First-principles data

Task: estimate the HSE06 on r2SCAN+rVV10 geometries result for tetragonal (P42/nmc) HfO2 with In on 12.5% of the cation sites and Nb on 12.5% of the cation sites (stress-free, one quasi-random Hf24In4Nb4O64 cell) (remark: the same calculation in r2SCAN+rVV10 missed its lab check; the tetragonal cell is distorted, and is tetragonal only on average).
Answer: energy difference from the polar Pca2_1 phase, E − E(Pca2_1) 38.9 meV per formula unit

Task: estimate the HSE06 on r2SCAN+rVV10 geometries result for monoclinic (P21/c) ZrO2 with Ge on 12.5% of the cation sites, with the dopants clustered on neighbouring sites (stress-free, Zr28Ge4O64 cell) (remark: not checked against measurements; the monoclinic phase is strongly distorted).
Answer: energy difference from the polar Pca2_1 phase, E − E(Pca2_1) -30.1 meV per formula unit

Q: What does HSE06 on r2SCAN+rVV10 geometries give for antipolar Pbca ZrO2 with a cation-site Si fraction of 6.25% and an uncompensated O-site vacancy fraction of 1.56% (zero stress, one Zr30Si2O63 special quasirandom structure (SQS)) (remark: not checked against measurements)?
A: The energy difference from the polar Pca2_1 phase, E − E(Pca2_1) is 23.8 meV per formula unit.

Q: What does r2SCAN+rVV10 give for In/Ta co-doped orthorhombic Pbcn ZrO2 with 6.25% In and 6.25% Ta on the cation sites (zero stress, one Zr28In2Ta2O64 special quasirandom structure (SQS)) (remark: not checked against measurements)?
A: The energy difference from the polar Pca2_1 phase, E − E(Pca2_1) is 83.9 meV per formula unit.